Computed values

When CuC$_3$H$_6$S$_3$I (1$\bar{1}$1) in #2 is calculated with the study of adsorption in HSE06+D4 (starting from r2SCAN+rVV10's structures), the CO adsorption energy (HSE06+D4) is -0.53 eV.
We ran the study of adsorption in HSE06+D4 (starting from r2SCAN's structures) on Li$_2$MgGeTe$_4$ (110) in #82 and found that its CO adsorption energy (HSE06+D4) is -0.48 eV.
We ran the study of adsorption in HSE06+D4 (starting from r2SCAN's structures) on the (010) surface of HgAu2GeSeS3 in Cm and found that its CO adsorption energy (HSE06+D4) is -0.29 eV.
We ran the study of adsorption in HSE06+D4 (starting from r2SCAN's structures) on Na$_6$In$_5$SnSb$_6$ (0001) in #157 (remark: on one of two sides that nearly tie) and found that its CO adsorption energy (HSE06+D4) is -0.22 eV and its HSE06+D4 adsorption energy difference ΔE_H* − ΔE_CO* is 0.37 eV.